r2SCAN+rVV10//rev-vdW-DF2 predicts that Al(CH3)3F(a) → Al(CH3)2F(a) + CH3(a) on the molybdenum (111) surface (remark: the same calculation in rev-vdW-DF2 missed its lab check; no saddle, as the path falls straight to the products) has an energy of the highest point on the proposed path relative to the adsorbed reactant of 0.11 eV. RPBE//rev-vdW-DF2 predicts that CH2CO(a) → CH2(a) + CO(a) on the ruthenium (0001) surface (remark: no saddle, as the path falls straight to the products) has an energy of the highest point on the proposed path relative to the adsorbed reactant of 0.24 eV and an E_max(proposed path) − E(gas-phase reactant) of -0.86 eV. r2SCAN+rVV10//rev-vdW-DF2 predicts that the reaction Al(CH3CH(CH2)CH3)3I* → Al(CH3CH(CH2)CH3)3* + I* on Al-terminated Al3Ti(110) (remark: the same calculation in rev-vdW-DF2 missed its lab check; no saddle was found on the path) has an energy of the highest point on the proposed path relative to the adsorbed reactant of 0.25 eV. r2SCAN+rVV10//rev-vdW-DF2 predicts that the reaction N2* → 2 N* on Sc/Si-terminated ScSi(010) (axes c < a < b) (remark: the same calculation in rev-vdW-DF2 missed its lab check; an earlier saddle may be higher; no saddle was found on the path) has an energy of the highest point on the proposed path relative to the adsorbed reactant of 0.07 eV and an E_max(proposed path) − E(gas-phase reactant) of -0.66 eV. rev-vdW-DF2 gives *SiHCl → *SiH + *Cl on C54-TiSi2(111) (Si-terminated) (remark: this method missed its lab check; no saddle, as the path falls straight to the products) an energy of the highest point on the proposed path relative to the adsorbed reactant of 0.51 eV. RPBE//rev-vdW-DF2 predicts that PO* dissociation to O* and P* on the Ni/Si-terminated NiSi(111) surface (remark: no saddle, as the path falls straight to the products) has an energy of the highest point on the proposed path relative to the adsorbed reactant of 0.43 eV. RPBE//rev-vdW-DF2 predicts that the reaction Ru(Me-amd)2(CO)2* → Ru(CH3NC(CH3)NCH2)(Me-amd)(CO)2* + H* on Ru/Si-terminated CsCl-type RuSi(110) (Me-amd: N,N'-dimethylacetamidinate) (remark: no saddle, and the path may rise further; the reactant is unbound in this method, so this means little) has an energy of the highest point on the proposed path relative to the adsorbed reactant of 0.55 eV. r2SCAN+rVV10//rev-vdW-DF2 gives the reaction cyclo[C(CH2CH3)(SiH)CHCHCHCH]* → (EtCp)* + SiH* on Si-terminated NiSi2(111) (remark: the same calculation in rev-vdW-DF2 missed its lab check; no saddle, as the path falls straight to the products) an energy of the highest point on the proposed path relative to the adsorbed reactant of 0.55 eV. optB88-vdW//rev-vdW-DF2 predicts that the reaction Co(tmeda)Cl2* → CoCl2* + tmeda* on Co/Si-terminated CoSi(100) (tmeda: tetramethylethylenediamine) (remark: the same calculation in rev-vdW-DF2 missed its lab check; no saddle, and the path may rise further) has an energy of the highest point on the proposed path relative to the adsorbed reactant of 0.10 eV and an E_max(proposed path) − E(gas-phase reactant) of -3.56 eV. optB88-vdW//rev-vdW-DF2 predicts that the reaction Ir(PF3)3* → Ir(PF3)2* + PF3* on Ir(111) (remark: the same calculation in rev-vdW-DF2 missed its lab check; no saddle, as the path falls straight to the products) has an energy of the highest point on the proposed path relative to the adsorbed reactant of 0.11 eV. r2SCAN+rVV10//rev-vdW-DF2 gives the reaction SiHCH3* → SiCH3* + H* on Ni(111) (remark: the same calculation in rev-vdW-DF2 missed its lab check; a stray imaginary mode, so a lower structure may lie near; no saddle was found on the path) an energy of the highest point on the proposed path relative to the adsorbed reactant of 0.00 eV. optB88-vdW//rev-vdW-DF2 gives the reaction BH* → B* + H* on Rh(211) (remark: the same calculation in rev-vdW-DF2 missed its lab check; no saddle was found on the path) an energy of the highest point on the proposed path relative to the adsorbed reactant of 0.00 eV. rev-vdW-DF2 gives the reaction Hf(HN(CH3)2)(NH2)* → Hf(NH2)* + HN(CH3)2* on Hf/N-terminated HfN(100) (remark: this method missed its lab check; the program warned about an electronic state; no saddle, as the path falls straight to the products) an energy of the highest point on the proposed path relative to the adsorbed reactant of 0.73 eV. RPBE//rev-vdW-DF2 predicts that the surface reaction Co(CH2CHCH2)(CO)2_ads → Co(CH2CHCH2)(CO)_ads + CO_ads on CoSi2(111), Si termination (remark: no saddle, as the path falls straight to the products) has an energy of the highest point on the proposed path relative to the adsorbed reactant of 0.26 eV. optB88-vdW//rev-vdW-DF2 gives the reaction Al(CH3CH(CH2)CH3)2(acac)* → Al(CH3CH(CH2)CH3)2* + acac* on Al-terminated RuAl(100) (acac: acetylacetonate) (remark: the same calculation in rev-vdW-DF2 missed its lab check; a lower path, on which other bonds change too, may exist; a much lower path may exist; no saddle, and the path may rise further) an energy of the highest point on the proposed path relative to the adsorbed reactant of 2.44 eV and an E_max(proposed path) − E(gas-phase reactant) of -0.69 eV. r2SCAN+rVV10//rev-vdW-DF2 gives loss of one H atom from adsorbed SiH3N(CH3)2 to the surface, forming SiH2N(CH3)2* and H*, on Si-terminated Mo5Si3(110) (remark: the same calculation in rev-vdW-DF2 missed its lab check; no saddle was found on the path) an energy of the highest point on the proposed path relative to the adsorbed reactant of 0.00 eV and an E_max(proposed path) − E(gas-phase reactant) of -1.64 eV. rev-vdW-DF2 gives the reaction Mo(N(CH3)2)2* → Mo(N(CH3)2)* + N(CH3)2* on Si-terminated tetragonal MoSi2(112) (remark: this method missed its lab check; no saddle was found on the path) an energy of the highest point on the proposed path relative to the adsorbed reactant of 0.89 eV. r2SCAN+rVV10//rev-vdW-DF2 predicts that the reaction SiBr3* → SiBr2* + Br* on Si-terminated ZrSi2(021) (axes c < a < b) (remark: the same calculation in rev-vdW-DF2 missed its lab check; no saddle was found on the path) has an energy of the highest point on the proposed path relative to the adsorbed reactant of 0.28 eV. RPBE//rev-vdW-DF2 predicts that loss of one Br atom from adsorbed AlH(CH3)Br to the surface, forming AlH(CH3)* and Br*, on Al-terminated Al3Ta(110) (remark: no saddle was found on the path; the top lies below the separated reactants or products) has an energy of the highest point on the proposed path relative to the adsorbed reactant of 0.28 eV and an E_max(proposed path) − E(gas-phase reactant) of -1.09 eV. optB88-vdW//rev-vdW-DF2 predicts that the reaction Cu(dmap)2* → Cu(dmap)* + dmap* on Al-terminated θ-CuAl2(001) precovered with 1.6 dmap per nm² (1.83 nm² cell, dmap: 1-dimethylamino-2-propoxide) (remark: the same calculation in rev-vdW-DF2 missed its lab check on clean surfaces' barriers; the layer rearranges into a higher form than its reference, and a lower one may exist; the surface itself rearranges; the barrier may be far too high, as the top wasn't joined to the reactant; no saddle, as the path falls straight to the products) has an energy of the highest point on the proposed path relative to the adsorbed reactant of 0.73 eV. optB88-vdW//rev-vdW-DF2 predicts that RhH(PF3)2* → RhH(PF3)* + PF3* on Al/Rh-terminated RhAl(110) (remark: the same calculation in rev-vdW-DF2 missed its lab check; no saddle, as the path falls straight to the products) has an energy of the highest point on the proposed path relative to the adsorbed reactant of 0.66 eV. rev-vdW-DF2 predicts that the reaction Al(dmap)I2* → Al(dmap)I* + I* on Al/Ni-terminated NiAl(110) (dmap: 1-dimethylamino-2-propoxide) (remark: this method missed its lab check; a bond is so stretched that an adsorbate may be little more than its pieces; the barrier may be far too high, as the path may not begin at the reactant's lowest pose; the path may not begin at the reactant's pose; no saddle was found on the path) has an energy of the highest point on the proposed path relative to the adsorbed reactant of 0.71 eV. rev-vdW-DF2 predicts that the reaction SiCH2CHCH2* → CH2CHCH2* + Si* on Si-terminated MnP-type RhSi(011) (axes b < a < c) (remark: this method missed its lab check; no saddle was found on the path) has an energy of the highest point on the proposed path relative to the adsorbed reactant of 0.28 eV. rev-vdW-DF2 predicts that the reaction O2* → 2 O* on N/Ti-terminated TiN(100) (remark: this method missed its lab check; no saddle was found on the path) has an energy of the highest point on the proposed path relative to the adsorbed reactant of 0.00 eV and an E_max(proposed path) − E(gas-phase reactant) of -3.03 eV. RPBE//rev-vdW-DF2 gives the formation of 2 carbon adatoms from surface-bound C2 on the platinum (111) face (remark: no saddle, as the path falls straight to the products) an energy of the highest point on the proposed path relative to the adsorbed reactant of 0.23 eV. rev-vdW-DF2 gives Al(CH3)2Cl2* → Al(CH3)Cl2* + CH3* on Al/Co-terminated CoAl(110) (remark: this method missed its lab check; a bond is so stretched that an adsorbate may be little more than its pieces; a pose with a barely broken bond is lower; the barrier may be too low, as DFT didn't follow the whole path; no saddle, as the path falls straight to the products) an energy of the highest point on the proposed path relative to the adsorbed reactant of 0.20 eV. RPBE//rev-vdW-DF2 predicts that the reaction Mo(Cp)* → Mo* + (Cp)* on Mo/N-terminated β-Mo2N(001) (remark: no saddle, and the path may rise further; the top lies below the separated reactants or products) has an energy of the highest point on the proposed path relative to the adsorbed reactant of 1.60 eV. rev-vdW-DF2 gives Ta(HCl)NCl3* → TaNCl3* + HCl* on TaN(10-11) (ε phase, N-term.) (remark: this method missed its lab check; the barrier may be far too high, as the path may not begin at the reactant's lowest pose; no saddle, as the path falls straight to the products; a reactant or product has no intact minimum; further bonds break past the saddle) an energy of the highest point on the proposed path relative to the adsorbed reactant of 0.60 eV. r2SCAN+rVV10//rev-vdW-DF2 gives *W(CO)4 → *W(CO)3 + *CO on the Si-terminated (112) facet of tetragonal-phase WSi2 (remark: the same calculation in rev-vdW-DF2 missed its lab check; no saddle, as the path falls straight to the products) an energy of the highest point on the proposed path relative to the adsorbed reactant of 0.29 eV. optB88-vdW//rev-vdW-DF2 predicts that the reaction (Cp)* → cyclo[CCHCHCHCH]* + H* on Si-terminated PtSi(011) (axes b < a < c) (remark: the same calculation in rev-vdW-DF2 missed its lab check; no saddle, as the path falls straight to the products) has an energy of the highest point on the proposed path relative to the adsorbed reactant of 1.36 eV. rev-vdW-DF2 predicts that the reaction W(CH3C(CH2)(CH3)N)((CH3)3CN)(N(CH3)2)2* → W((CH3)3CN)(N(CH3)2)2* + CH3C(CH2)(CH3)N* on W(110) (remark: this method missed its lab check; no saddle, as the path falls straight to the products) has an energy of the highest point on the proposed path relative to the adsorbed reactant of 0.30 eV. r2SCAN+rVV10//rev-vdW-DF2 predicts that δ-Ni2Si(100) (axes b < a < c), Ni-terminated: cyclo[CH(SiCl)CHCHCHCH]* → cyclo[CH(Si)CHCHCHCH]* + Cl* (remark: the same calculation in rev-vdW-DF2 missed its lab check; no saddle, as the path falls straight to the products) has an energy of the highest point on the proposed path relative to the adsorbed reactant of 0.00 eV.